[r2SCAN] SrV₂PdO₈ in P-3: volume = 13.4 Å³/atom
[r2SCAN] ordered CaSe₀.₅Te₀.₅ in P-6m2: volume = 36.0 Å³/atom
[PBEsol] Mo₂InC in R3m: volume = 14.3 Å³/atom
[HISS] HfMoGa in P4/nmm: volume = 17.2 Å³/atom